compound  symmetry  case  theory  remark  defect formation energy [eV]
rhombohedral Ga8NP7  R3  point defect P_Ga^× (site 1 of 4), 32-atom cell, from the pure elements  DFT (r2SCAN)  -  1.69
trigonal BeZn2Se2Te  P3m1  point defect V_Zn^× (next to 4 Se), 24-atom cell, from the pure elements  hybrid DFT (HSE06)  doubtful: it includes the strain energy of another functional's geometry  3.97
Sr2Ir2CuSi3  Amm2  neutral O interstitial, 32-atom cell, from the pure elements  MACE-MPA-0 (machine-learned potential)  -  -3.41
Sr2Zn4Ga3Ge  C222  neutral Zn vacancy (site 2 of 3), 30-atom cell, from the pure elements  DFT-PBEsol  -  1.31
monoclinic Ba2CaPt7B2  C2/m  point defect Pt_Ba^×, 36-atom cell, from the pure elements  DFT-PBEsol  -  3.10
SiGe  R3m  neutral Si vacancy (site 8 of 8), 48-atom cell, Si-rich  hybrid DFT (HSE06)  doubtful: it includes the strain energy of another functional's geometry  3.28
Ga3Al3As4Sb2  Pmm2  neutral Ga interstitial, 24-atom cell, from the pure elements  PET-OMat-S (machine-learned potential)  -  1.65
cubic NiSn2  Fm-3m  point defect V_Ni^×, 24-atom cell, Ni-rich  PET-OMat-S (machine-learned potential)  -  0.82
tetragonal Pb7S5Se2  I4/mmm  point defect S_Se^×, 28-atom cell, from the pure elements  PET-OMAD-S (machine-learned potential)  -  -0.05
tetragonal Ag9Zn2Al  P4/mmm  point defect V_Ag^× (site 3 of 4), 24-atom cell, from the pure elements  r2SCAN+D3(BJ)-ATM+SOC  -  0.77
trigonal Al3N2As  P3m1  point defect V_As^× (site 2 of 2), 48-atom cell, from the pure elements  DFT (r2SCAN)  -  -0.29
hexagonal V2Ru3Ir3  P-6m2  point defect v_Ru^×, 24-atom cell, from the pure elements  mBEEF  doubtful: it includes the strain energy of another functional's geometry  2.53